Relaxed structures from a DFT study of one impact of a neutral 25 eV Xe atom on fluorinated monoclinic HfO2(-111), with 18.3 F per nm²; incident along the normal, on a line that passes 1.14 Å from F 1.0 Å above the top and 1.30 Å from Hf 0.5 Å below the top

They can include metastable forms, forms that only their symmetry keeps from distorting, and reference structures, such as a clean host or a free molecule. Many lattices were held, and may come from another functional. Learned potentials proposed many of the starting structures, and made any amorphous part.

A slab after an impact (48 F, 36 Hf and 48 O atoms), relaxed in r2SCAN with the first 45 atoms held:
132
Lattice="11.8704 0 0 -4.9449 11.0328 0 0 0 24.8" pbc="T T F"
F 9.338 1.95 2.002
F 3.736 5.632 2
F -1.868 9.308 2
F 6.496 1.331 2.55
F 0.893 5.012 2.549
F 7.156 8.689 2.55
F 2.478 2.905 2.79
F 8.741 6.584 2.793
F 3.136 10.257 2.793
F -0.059 2.375 2.91
F 6.208 6.051 2.912
F 0.603 9.726 2.913
F 7.902 3.656 3.112
F 2.297 7.333 3.113
F -3.308 11.009 3.113
F 10.588 0.273 3.436
F 4.982 3.952 3.436
F -0.624 7.63 3.437
O 4.238 0.622 3.831
Hf 9.644 2.478 3.787
O -1.368 4.301 3.831
Hf 4.039 6.155 3.787
O 4.898 7.978 3.832
Hf -1.566 9.832 3.787
Hf 6.326 0.195 4.047
Hf 0.721 3.875 4.045
Hf 6.986 7.552 4.046
Hf 3.796 2.488 4.232
Hf -1.809 6.166 4.234
Hf 4.457 9.844 4.234
F 8.348 0.873 4.5
F 2.743 4.551 4.499
F -2.862 8.229 4.502
Hf 0.484 0.349 4.714
Hf 6.749 4.027 4.713
Hf 1.144 7.705 4.713
F 1.806 2.053 4.871
O 5.873 2.157 4.941
F 8.072 5.729 4.874
O 0.267 5.835 4.941
F 2.467 9.407 4.875
O 6.533 9.512 4.942
O -0.677 2.062 5.205
O 5.588 5.74 5.205
O -0.017 9.419 5.206
O 8.498 3.227 5.458
O 2.891 6.906 5.461
O -2.715 10.581 5.463
O 3.807 2.914 6.178
O -1.795 6.589 6.177
O 4.471 10.263 6.173
O 6.594 0.207 6.48
O 0.991 3.877 6.483
O 7.259 7.548 6.477
O 0.208 0.251 6.825
O 6.476 3.929 6.822
O 0.865 7.606 6.822
Hf 5.486 1.98 7.104
Hf -0.1 5.651 7.094
Hf 6.166 9.323 7.09
O 4.202 0.421 7.287
Hf -0.295 2.313 7.305
O -1.401 4.1 7.287
Hf 5.969 5.988 7.303
O 4.869 7.774 7.289
Hf 0.363 9.67 7.306
O 9.624 1.679 7.524
Hf 8.529 3.467 7.514
O 4.024 5.359 7.528
Hf 2.919 7.144 7.524
O -1.578 9.031 7.538
Hf -2.686 10.817 7.527
Hf 8.342 0.121 7.71
Hf 2.741 3.808 7.74
Hf -2.868 7.479 7.729
O 1.761 1.85 7.999
O 8.027 5.524 8.008
O 2.413 9.208 7.991
O 7.236 1.901 8.348
O 1.635 5.581 8.338
O -3.97 9.247 8.328
O 5.096 10.21 8.643
O 4.426 2.864 8.667
O -1.174 6.533 8.658
O -0.282 2.547 9.362
O 5.988 6.21 9.367
O 0.394 9.93 9.368
O 2.62 0.024 9.64
O 8.878 3.686 9.636
O 3.295 7.413 9.629
O 2.343 3.627 9.893
O -3.245 7.294 9.888
O 3.036 10.975 9.852
F 0.169 0.038 9.986
F 6.415 3.705 10.043
F 0.821 7.406 9.991
Hf 1.469 1.76 10.09
Hf 7.735 5.43 10.108
Hf 2.134 9.124 10.099
F 5.496 1.253 10.409
F -0.109 4.876 10.384
F 6.171 8.561 10.361
Hf 4.408 3.285 10.642
Hf -1.175 6.956 10.597
Hf 5.105 10.623 10.585
Hf 7.565 1.908 10.702
Hf 1.904 5.585 10.832
Hf -3.678 9.258 10.814
O 9.631 1.464 10.98
O 3.985 5.173 10.995
O -1.582 8.831 10.99
Hf -1.423 3.301 11.096
Hf 4.841 6.988 11.064
Hf -0.757 10.671 11.092
F 3.212 1.798 11.41
F -2.356 5.479 11.407
F 3.896 9.193 11.409
F 0.34 2.152 11.712
F 6.61 5.844 11.718
F 1.005 9.509 11.717
F 8.298 3.362 11.938
F 0.148 6.532 12.04
F 2.706 7.08 11.955
F 6.422 10.21 12.032
F -2.879 10.718 11.974
F 7.33 0.824 12.234
F 5.578 2.976 12.171
F 1.769 4.458 12.34
F 8.067 8.134 12.326
F 5.165 7.522 12.843
F 4.484 0.109 12.893
F -1.143 3.76 12.904
